{"compound": "SiH2I2 adsorbed on Si-terminated tetragonal MoSi2(112) precovered with 1.8 C6H6 per nm²", "system": "1.65 nm² cell", "method": "rev-vdW-DF2", "remark": "this method missed its lab check on clean surfaces", "adsorption energy (negative values indicate binding) [eV]": -0.70}
{"compound": "MoBr4 on Si-terminated Mo3Si(110) with 14.8 H atoms per nm² preadsorbed", "system": "1.35 nm² cell", "method": "optB88-vdW//rev-vdW-DF2", "remark": "the same calculation in rev-vdW-DF2 missed its lab check on clean surfaces; the layer rearranges into a higher form than its reference, and a lower one may exist; an adsorbed state may be short-lived", "adsorption energy (negative values indicate binding) [eV]": -2.86}